First-principles data

According to PBEsol, tetragonal ordered In<sub>0.8</sub>Al<sub>0.2</sub>As in I-4m2, #119 (remark: without LO-TO splitting) has a highest-frequency Γ mode without LO–TO splitting of 338 cm⁻¹.
According to PBEsol, monoclinic As<sub>2</sub>O<sub>2</sub>SeSr<sub>2</sub>Te<sub>2</sub> in C2/m, #12 has a formation energy per atom of -1.38 eV atom⁻¹.
At the HISS level, orthorhombic BeCdSeTe in Pmm2, #25 shows a calculated minimum direct band gap of 2.203 eV.
According to MACE-MPA-0 (machine-learned potential), cubic CuMgNiTi in F-43m, #216 has a longitudinal acoustic velocity (polycrystalline average) of 5.247 km s⁻¹, a v<sub>t</sub> (polycrystal) of 2.551 km s⁻¹ and a Debye temperature Θ<sub>D</sub> from the average sound velocity of 351.7 K.